First-principles data

The (11-20) surface of WC-type NbN in P-6m2 (4.4 Å film) was studied in rev-vdW-DF2, where its WF equals 4.08 eV. In the lab, NbN (phase not stated) shows a work function of 3.92 eV. NiAl3 (nickel trialuminide) in R-3m was studied in SevenNet-l3i5 (machine-learned potential), where its formation energy per atom equals -0.24 eV/atom. Measurements on NiAl3 (ε, Pnma) find a formation enthalpy of -150.7 kJ/mol, or -0.3905 eV/atom.